Formula; Symmetry; Case; Theory; Calculated band gap [eV]
ZrCuAg; P4/nmm; on the lattice of ZrPdAg; DFT-PBEsol; 0.0